Simulation summary

formula	system	method	calculated bandgap energy [eV]
tetragonal Ruddlesden-Popper Hf₂Sr₃O₇	uniaxial [110] strain of +1%	DFT (PBEsol)	3.56